wurtzite GaN in P63mc, Mn at the Ga position, charge +1, spin 3/2, about Cs symmetry, nucleus: Ga with 4 N at 1.93 to 2.02 Å, 3.18 Å from the atom with the most spin | r2SCAN on HSE06 geometries (remark: the isotropic part lacks core polarization; in a test radical the isotropic part was over 25% off the all-electron value) | isotropic ⁶⁹Ga hyperfine coupling a: 21.4 MHz | axial ⁶⁹Ga hyperfine coupling b (A∥ = a + 2b): 1.17 MHz